Simulation summary

At the RPBE//rev-vdW-DF2 level, nickel nitride in No. 182 (remark: not checked against measurements) shows an enthalpy of formation at 298 K from solid Ni and N2 gas at 1 bar (harmonic approximation) of 0.128 eV per atom. According to r2SCAN+rVV10//rev-vdW-DF2, MnP-type palladium monosilicide (remark: counts from a falsely ferromagnetic state of an element) has a heat of formation at 298 K from harmonic phonons of -0.519 eV per atom. According to RPBE//rev-vdW-DF2, copper diphosphide in No. 14 (remark: not checked against measurements) has a heat of formation at 298 K from solid copper and black phosphorus, with harmonic phonons of -0.137 eV per atom. According to optB88-vdW//rev-vdW-DF2, zirconium trichloride in No. 193 (remark: not checked against measurements; has imaginary modes; open d shells are described poorly without a U) has an enthalpy of formation at 298 K from solid Zr and Cl2 gas at 1 bar (harmonic approximation) of -1.996 eV per atom. At the optB88-vdW//rev-vdW-DF2 level, ditungsten nitride in No. 166 (remark: not checked against measurements) shows an enthalpy of formation at 298 K from solid W and N2 gas at 1 bar (harmonic approximation) of -0.272 eV per atom. At the rev-vdW-DF2 level, beta-platinum diiodide (remark: not checked against measurements) shows an enthalpy of formation at 298 K from solid Pt and I2 gas at 1 bar (harmonic approximation) of -0.367 eV per atom. At the r2SCAN+rVV10//rev-vdW-DF2 level, Nb3B2 in No. 127 (remark: not checked against measurements) shows a heat of formation at 298 K from harmonic phonons of -0.734 eV per atom. According to optB88-vdW//rev-vdW-DF2, Rh5Si3 in No. 55 has a heat of formation at 298 K from harmonic phonons of -0.659 eV per atom. At the optB88-vdW//rev-vdW-DF2 level, AlB2-type NbB2 in P6/mmm (remark: not checked against measurements) shows a heat of formation at 298 K from harmonic phonons of -0.691 eV per atom. At the optB88-vdW//rev-vdW-DF2 level, Sc4C3 in No. 220 (remark: not checked against measurements) shows a heat of formation at 298 K from harmonic phonons of -0.670 eV per atom. At the RPBE//rev-vdW-DF2 level, tungsten oxytrichloride in No. 136 (remark: not checked against measurements; has imaginary modes) shows a formation enthalpy at 298 K in the harmonic approximation, referenced to solid W, O2 gas at 1 bar and Cl2 gas at 1 bar of -1.134 eV per atom. At the RPBE//rev-vdW-DF2 level, rock-salt titanium mononitride (remark: not checked against measurements) shows an enthalpy of formation at 298 K from solid Ti and N2 gas at 1 bar (harmonic approximation) of -1.517 eV per atom. At the optB88-vdW//rev-vdW-DF2 level, CsCl-type AlSc shows a heat of formation at 298 K from harmonic phonons of -0.480 eV per atom. At the RPBE//rev-vdW-DF2 level, Al10V in No. 227 shows a heat of formation at 298 K from harmonic phonons of -0.091 eV per atom. According to rev-vdW-DF2, Cu2P7 in No. 12 (remark: not checked against measurements) has a heat of formation at 298 K from solid copper and black phosphorus, with harmonic phonons of -0.113 eV per atom. According to r2SCAN+rVV10//rev-vdW-DF2, Nb2F5 in No. 229 (remark: not checked against measurements; has imaginary modes; open d shells are described poorly without a U) has an enthalpy of formation at 298 K from solid Nb and F2 gas at 1 bar (harmonic approximation) of -3.034 eV per atom. According to rev-vdW-DF2, WC-type ruthenium carbide (remark: not checked against measurements; has imaginary modes) has a heat of formation at 298 K from harmonic phonons of 0.546 eV per atom. At the RPBE//rev-vdW-DF2 level, ditantalum silicide in No. 140 shows a heat of formation at 298 K from harmonic phonons of -0.550 eV per atom. At the rev-vdW-DF2 level, Al4W in No. 8 shows a heat of formation at 298 K from harmonic phonons of -0.147 eV per atom. According to rev-vdW-DF2, orthorhombic ruthenium diboride (remark: not checked against measurements; has imaginary modes) has a heat of formation at 298 K from harmonic phonons of -0.289 eV per atom. At the optB88-vdW//rev-vdW-DF2 level, tungsten pentachloride in No. 12 (remark: not checked against measurements; open d shells are described poorly without a U) shows an enthalpy of formation at 298 K from solid W and Cl2 gas at 1 bar (harmonic approximation) of -1.075 eV per atom. At the RPBE//rev-vdW-DF2 level, tantalum phosphide in No. 109 (remark: not checked against measurements) shows a heat of formation at 298 K from solid tantalum and black phosphorus, with harmonic phonons of -0.935 eV per atom. At the optB88-vdW//rev-vdW-DF2 level, Al3Ir in No. 194 shows a heat of formation at 298 K from harmonic phonons of -0.680 eV per atom. According to r2SCAN+rVV10//rev-vdW-DF2, epsilon-tantalum mononitride in No. 189 (remark: not checked against measurements) has an enthalpy of formation at 298 K from solid Ta and N2 gas at 1 bar (harmonic approximation) of -1.417 eV per atom.